Calculated properties

oxidative addition Ru(CO)$_{3}$(g) + HF(g) → RuHF(CO)$_{3}$(g) by ωB97X-D3(BJ) -> Hirshfeld charge on the Ru in the first reactant 0.20 e, F-H distance (reacting bond in the second reactant) 0.93 Å, F-H Mayer bond order (reacting bond in the second reactant) 0.97, Hirshfeld charge on the F in the second reactant -0.22 e
aluminum nitride, point defect Mn$_{\mathrm{Al}}$, charge 0, spin 2, about C3v symmetry, nucleus: Mn with 4 N at 1.91 to 1.99 Å, part of the defect and with the most spin by r2SCAN on HSE06 geometries -> net spin on the atom (in its Voronoi cell) 3.664 electrons
Ge-Si bond oxidation in an aqueous medium with H$_{2}$O$_{2}$ as the oxidizing agent (SiGe represented by a GeH$_{2}$(SiH$_{3}$)-SiH$_{3}$ cluster), 4 further explicit waters, etchant at 1 mol/L, an alternative to the lowest path found, one-step oxidation by LC-ωPBE-D3(BJ)/SMD//B3LYP-D4 (remark: this method missed its lab check; ωB97M-V's barriers for Ge and SiGe are far above those from measured etch rates) -> Gibbs energy barrier at 25 °C (largest rise from the reactants or any minimum reached first) 159.7 kJ/mol
Al(C$_{2}$H$_{5}$)$_{2}$* → Al(C$_{2}$H$_{5}$)* + C$_{2}$H$_{5}$* on the Al/Cu-terminated η2-CuAl(001) surface, indexed with b < c < a by harmonic transition-state theory on r2SCAN+rVV10//rev-vdW-DF2 (remark: the same calculation in rev-vdW-DF2 missed its lab check on barriers) -> log10 of the forward rate constant in s⁻¹ (200 °C) 8.3, log10 of the forward rate constant in s⁻¹ (300 °C) 9.1, log10 of the forward rate constant in s⁻¹ (400 °C) 9.6, log10 of the backward rate constant in s⁻¹ (300 °C, per site at unit coverages) 8.2
indium zinc oxide (amorphous, 2 In per 1 Zn), O atom (neighbours Zn at 1.83 Å (which has 3 O), Zn at 1.97 Å (5 O), In at 2.04 Å (4 O); 2.59 Å from the defect) at an O vacancy (charge +2; the missing O was bonded to 1 In and 3 Zn; nearest metals Zn at 1.9 Å, Zn at 2.3 Å, Zn at 2.4 Å, In at 2.5 Å and In at 3.3 Å), 1 eV broadening, energy scale calibrated to ZnO's measured peak by r2SCAN with a full core hole (remark: not checked against measurements; a learned potential made the glass) -> peak cross-section of the O K-edge absorption (1st of 4 peaks) 0.86 Mb, peak cross-section of the O K-edge absorption (2nd of 4 peaks) 1.02 Mb, peak cross-section of the O K-edge absorption (3rd of 4 peaks) 0.52 Mb, peak cross-section of the O K-edge absorption (4th of 4 peaks) 0.37 Mb
the reaction IrCp(CO)2* → IrCp(CO)* + CO* on Ir(100) by harmonic transition-state theory on RPBE//rev-vdW-DF2 (remark: it probably has a faster way to split; no saddle, as the path falls straight to the products) -> log10 of the reaction probability per collision from the gas (300 °C) 0.0
In-Ga-Zn oxide (amorphous, 2:3:1 metal atomic ratio), O atom (bonded to 1 In, 1 Ga and 1 Zn; 3.82 Å from the defect) at an O vacancy (charge 0; the missing O was bonded to 1 In and 2 Ga; nearest metals In at 1.6 Å, Ga at 1.8 Å, Ga at 2.1 Å, In at 2.9 Å and In at 3.6 Å) by HSE06 on r2SCAN geometries (remark: such values missed their lab check; a learned potential made the glass) -> quadrupole coupling C_Q of ¹⁷O 4.90 MHz
O vacancy in amorphous In–Si–Zn–O with a cation ratio In:Si:Zn of 3:1:2, mean over sites by DD-PBE0 (remark: a learned potential made the glass; not checked against measurements; leaves out sites that trap nothing, so probably too deep for the whole film; some of its traps are shallow in r2SCAN, and may ionise in a larger cell) -> transition level below conduction band (+2/0) 0.20 eV, transition level below conduction band (+2/0, after any downhill hop at each charge) 0.16 eV, transition level below conduction band (+2/0, with both charges kept at one site) 0.42 eV
SiHCl$_{3}$ adsorbed on Si-terminated IrSi(011) (axes b < a < c) with 7.6 Cl per nm² adsorbed beforehand, 1.57 nm² cell by rev-vdW-DF2 (remark: this method missed its lab check on clean surfaces) -> adsorption energy (negative if bound) -0.32 eV, change in adsorption energy from the clean surface (positive if weaker) 0.16 eV
reaction Ti(N(CH3)2)2Cl2* + H* → Ti(N(CH3)2)Cl2* + HN(CH3)2* on Si-terminated C54-TiSi2(111) precovered with 13.9 H per nm², 1.36 nm² cell by harmonic transition-state theory on optB88-vdW//rev-vdW-DF2 (remark: the same calculation in rev-vdW-DF2 missed its lab check on clean surfaces' barriers; the surface itself rearranges; the layer rearranges into a higher form than its reference, and a lower one may exist; may include a further rebuilding of the surface; the barrier may be too low, as DFT didn't follow the whole path; DFT didn't follow the whole path; may be too fast, as any rise to the separated fragments isn't counted) -> log10 of the forward rate constant in s⁻¹ (200 °C, per site at unit coverages) -5.4, log10 of the forward rate constant in s⁻¹ (300 °C, per site at unit coverages) -2.4, log10 of the forward rate constant in s⁻¹ (400 °C, per site at unit coverages) -0.3
polar orthorhombic (Pca21) Hf0.5Zr0.5O2 with La on 9.38% of the cation sites and V on 9.38% of the cation sites, stress-free, one quasi-random Hf13Zr13La3V3O64 cell by r2SCAN+rVV10 (remark: the polar phase is strongly distorted) -> mean Born effective charge of La 4.34 e, mean Born effective charge of Hf 5.32 e, mean Born effective charge of Zr 5.40 e, mean Born effective charge of V 5.23 e, mean Born effective charge of O -2.63 e
Sn(NMe2)4 adsorbed on Si(111), with one Cl on each top Si atom, coverage 0.87 per nm², intact by rev-vdW-DF2//r2SCAN+rVV10 (remark: not checked against measurements) -> adsorption energy (negative if bound) -0.55 eV
adsorbate-free Rh(111) surface, ordered monolayer of the carboxylic acid C5H10O2 (R-COOH → RCOO* + ½ H2, R = butyl), 5.36 molecules per nm², 1 per cell by rev-vdW-DF2 (remark: not checked against measurements) -> reaction energy per molecule (from the uncoated surface and the gas, negative if favourable) -1.09 eV, reaction energy per area (from the uncoated surface and the gas, negative if favourable) -5.9 eV/nm², work function of the uncoated surface 5.46 eV
single Hf adatom on clean MgO(100) by transition-state theory on rev-vdW-DF2 with r2SCAN+rVV10's prefactor (remark: the same calculation in r2SCAN+rVV10 missed its lab check on barriers; the program warned about an electronic state; assumes that the spin changes freely along the path) -> rate per path of hopping in the easiest direction (25 °C) 0.061 s⁻¹, rate per path of hopping in the easiest direction (100 °C) 30 s⁻¹, rate per path of hopping in the easiest direction (250 °C) 36000 s⁻¹, rate per path of hopping in the easiest direction (400 °C) 1.8e+06 s⁻¹
zinc-blende GaAs (F-43m), Au on Ga's site, net spin 2 μB at charge 0 and 1 μB at charge -1 by HISS (remark: the spin is unsure; this method missed its lab check) -> transition level above valence band (0/-1) 0.49 eV, transition level below conduction band (0/-1) 1.23 eV [measured: GaAs (F-43m): defect level above the valence band 0.4 eV (for Au, acceptor, Hall effect)]
antipolar orthorhombic (Pbca) ZrO2 with Er on 6.25% of the cation sites and compensating vacancies on 1.56% of the O sites, clamped to the polar phase's (001) plane at +2% biaxial strain, in its own lowest orientation, one quasi-random Zr30Er2O63 cell by r2SCAN+rVV10 (remark: not checked against measurements) -> shortest edge of the pseudocubic cell 4.971 Å, middle edge of the pseudocubic cell 5.177 Å, longest edge of the pseudocubic cell 5.385 Å
amorphous Ga-Zn oxide (Ga:Zn = 1:5), O atom (bonded to 4 Zn; 3.01 Å from the defect) at an O vacancy holding one H (charge +1; as H on metal; the missing O was bonded to 5 Zn; nearest metals Zn at 2.1 Å, Zn at 2.1 Å, Zn at 2.4 Å, Zn at 2.4 Å and Zn at 2.8 Å) by r2SCAN (remark: such values missed their lab check; a learned potential made the glass) -> quadrupole coupling C_Q of ¹⁷O -3.10 MHz, field-gradient asymmetry η 0.28
Ge(100)-(2×1) with coadsorbed SH and H (one pair per dimer, all SH along one edge of the dimer row), band of the skeletal bend at Hf bonded to three N and S (mixed with the skeletal bend at N bonded to two C and Hf; torsion of CH3 bonded to N; one mode per cell) at the reacting site after the step S-H* + Hf(NMe2)4 → S-Hf(NMe2)3* + HNMe2, 1.3 nm² cell by PBEsol (remark: the product may have lower forms) -> harmonic wavenumber 314 cm-1
tantalum hemicarbide (P$\bar{3}$m1), interstitial O (O$_{\mathrm{i}}$) diffusion by PBEsol on rescaled r2SCAN geometries (remark: not checked against measurements) -> migration barrier for diffusion within the (001) plane (without zero-point energy) 1.74 eV, migration barrier for diffusion within the (001) plane (with zero-point energy from r2SCAN) 1.74 eV
Aurivillius-phase SrBi2Ta2O9 (Cmc21), P on Bi's site by r2SCAN -> Bader charge of the P atom (defect charge +2) 3.88 e, Bader charge of the P atom (defect charge 0) 3.88 e
GaAs (space group F-43m) doped with 6.9×10²⁰ cm⁻³ Sc occupying 3.12% of the Ga sublattice, periodic array of neutral dopants, at the undoped r2SCAN lattice, no spin-orbit coupling by TASK on r2SCAN geometries (remark: not checked against measurements) -> mean energy of the Sc d level in the conduction band (above the valence band edge) 2.47 eV, bottom of the Sc d level in the conduction band (above the valence band edge) 2.17 eV, top of the Sc d level in the conduction band (above the valence band edge) 2.91 eV, filling of the Sc d level in the conduction band 0.0 %, share on Sc of the Sc d level in the conduction band 52 %
single C adatom on the Ru(10$\bar{1}$0) surface by transition-state theory on RPBE with PBEsol's prefactor (remark: the same calculation in r2SCAN+rVV10 missed its lab check on barriers; the slab's magnetism may be an artefact) -> rate per path of hopping in the easiest direction (25 °C) 19 s⁻¹, rate per path of hopping in the easiest direction (100 °C) 4100 s⁻¹, rate per path of hopping in the easiest direction (250 °C) 1.8e+06 s⁻¹, rate per path of hopping in the easiest direction (400 °C) 5.5e+07 s⁻¹
O vacancy with added NH near the interface of nitrided SiO2 on the polar faces of 4H-SiC, 0.9 Å into the amorphous SiO2 from interface 1, the Si face, (0001), of 4H-SiC against nitrided SiO2 by r2SCAN (remark: one site in one model; the passivant doesn't stay bonded at the defect; includes a wider rearrangement of the stack; not checked against measurements) -> passivation reaction energy (negative if exothermic) exchanging atoms with N2 molecules and H2 molecules (Fermi level at mid-gap of 4H-SiC) -3.16 eV, passivation reaction energy (negative if exothermic) from NH3, releasing H2 (Fermi level at mid-gap of 4H-SiC) -2.17 eV
2H-molybdenum diselenide, point defect Sr$_{\mathrm{Mo}}$ by DD-RSH-CAM (remark: not converged with the cell's size) -> transition level above valence band (0/-1) 0.08 eV, transition level below conduction band (0/-1) 1.30 eV, transition level above valence band (-1/-2) 0.97 eV, transition level below conduction band (-1/-2) 0.42 eV
hydroxylated monoclinic HfO2(-111), with 2.3 terminal OH, 2.3 bridging OH and 2.3 H2O per nm², one impact of a neutral 50 eV Ar atom, incident along the normal, aimed at a point 0.1 Å from the highest Hf atom, on a line that passes 1.78 Å from O 1.0 Å below the top and 0.10 Å from Hf 2.1 Å below the top, slab at 0 K, at the moment of the greatest force on the projectile by r2SCAN molecular dynamics (remark: the pseudopotentials make the closest collision's repulsion too high; one trajectory, not a mean) -> force on the projectile 145.5 eV/Å, distance from the projectile to the nearest Hf atom 1.38 Å, depth of the projectile (below the host's highest atom, negative above it) 0.78 Å
α-quartz SiO2(10-10) with 7.6 vicinal silanols per nm², Cl atom (bonded to Zr; one of 4 alike) of intact adsorbed ZrCl4, coverage 0.76 per nm² by PBEsol ΔSCF on r2SCAN+rVV10 geometries (remark: its lab check passed, but had no case like this) -> core-level Cl 2p3/2 binding energy (from the vacuum level of the adsorbate-free surface, calibrated to one measured line) 204.74 eV
Si-N bond breaking in silicon nitride (modeled by the cluster Si(NHSiH$_{3}$)F$_{2}$-NHSiH$_{3}$) by an aqueous etchant of HF plus HCl, 3 further explicit waters, etchant at 1 mol/L, its parts already together, associative path by PBE0-D3(BJ)/SMD//B3LYP-D4 (remark: this method missed its lab check; the change with temperature is unreliable; ωB97M-V's Si-N barriers are far below those from measured etch rates) -> log10 of the Eyring rate per bond in s⁻¹ (80 °C, 1 mol/L of preassociated etchant) 4.8
Mg substituting for Al at the (211) twin boundary in θ-CuAl2, most stable site, one solute atom per 0.74 nm² by r2SCAN -> shortest Mg-Cu distance from the solute 2.58 Å, shortest Mg-Al distance from the solute 2.74 Å, Bader charge of the Mg solute 1.60 e, Voronoi volume of the Mg solute 16.0 Å³
tungsten disilicide (I4/mmm), vanadium dopant on a Si site by PBEsol on r2SCAN geometries (remark: not checked against measurements; may not be converged with the cell's size) -> solution energy (against bulk V and bulk Si) 2.09 eV
Zr3Al (Pm-3m), interstitial N next to a vacancy of Al by r2SCAN (remark: not checked against measurements; probably only metastable against splitting into two defects) -> formation energy relative to that of N's most stable site (extreme Zr-rich limit, where a native defect costs no energy) 2.15 eV, formation energy relative to that of N's most stable site (extreme Al-rich limit, where a native defect costs no energy) 3.44 eV, formation energy relative to that of N's most stable site (chemical potentials midway between their two extremes) 2.80 eV
In diffusion along the coincidence interface of Cu(111) with N-terminated WC-type TaN(0001), matched at 4:3 surface cells, rotated by 30°, TaN strained by -0.6% and -0.6% by r2SCAN (remark: this method missed its lab check; an idealized interface) -> activation energy including any defect formation (along [-101]) 0.82 eV, activation energy including any defect formation (along [1-21]) 0.82 eV, activation energy in the easiest direction minus the bulk's -0.87 eV, activation energy in the easiest direction minus the bulk's, plus the segregation energy -0.86 eV
titanium at the coincidence interface joining Ir(111) to bcc Ta(110), one solute atom per 0.77 nm², matched at 6:5 surface cells, rotated by 19.5°, Ta strained by 0.8% and -1.3% by r2SCAN (remark: this method missed its lab check; an idealized interface, with no sites tried inside the Ta; the conductor would break within itself first) -> Rice-Wang change in the work of separation per solute atom (negative if embrittling) (solute on the Ir fracture surface) -0.56 eV, change in the work of separation per area (solute on the Ir fracture surface) -0.12 J/m²